Simulation summary

When an interstitial K atom in tetragonal ordered AlSb0.5As0.5 (#115) (an ordered alloy) is calculated with HSE06, the distance between K and its nearest neighbor Al in the +1 charge state is 2.83 Å.